Simulation summary

compound; system; theory; remark; B_H [GPa]; Hill-averaged shear modulus [GPa]
tetragonal (P42/nmc) ZrO2 with Al on 6.25% of the cation sites and compensating vacancies on 1.56% of the O sites; stress-free, one quasi-random Zr30Al2O63 cell; r²SCAN+rVV10; not checked against measurements; 181; 62
polar orthorhombic Hf0.5Zr0.5O2 whose cation sites are 12.5% Al and 6.25% Ce, with 3.12% of the O sites vacant to compensate; fully relaxed Hf13Zr13Al4Ce2O62 supercell, one special quasi-random structure; DFT (r2SCAN); "not checked against measurements; the polar phase is strongly distorted; uncertain, as one strain is very soft"; 169; 75
polar orthorhombic (Pca21) Hf0.5Zr0.5O2 with B on 6.25% of the cation sites and compensating vacancies on 1.56% of the O sites; stress-free, one quasi-random Hf15Zr15B2O63 cell; DFT (LDA); "not checked against measurements; uncertain, as one strain is very soft"; 211; 93
polar Pca2₁ HfO2 containing Lu on 12.5% of cation sites together with compensating O-site vacancies on 3.12% of O sites; fully relaxed Hf28Lu4O62 supercell, one special quasi-random structure; DFT (LDA); not checked against measurements; 226; 95
ZrO2 (polar orthorhombic, No. 29) doped with Sc and V on 6.25% and 6.25% of the cation sites respectively; fully relaxed Zr28Sc2V2O64 supercell, one special quasi-random structure; r²SCAN+rVV10; not checked against measurements; 177; 86
Pca2_1 ZrO2:Ta with 12.5% Ta and 3.12% charge-compensating vacancies, both on the cation sublattice; fully relaxed Zr27Ta4O64 supercell, one special quasi-random structure; DFT-PBEsol; not checked against measurements; 192; 96
HfO2:Al (Pca2₁, Al on 12.5% of cation sites, 3.12% of O sites vacant for charge balance), dopants filling adjacent (010) cation planes in turn; σ = 0, Hf28Al4O62 supercell; DFT (LDA); not checked against measurements; 213; 106
Ce-doped polar orthorhombic HfO2 (Pca2₁) with Ce on 6.25% of cation sites; fully relaxed Hf30Ce2O64 supercell, one special quasi-random structure; hybrid DFT (HSE06); not checked against measurements; 217; 113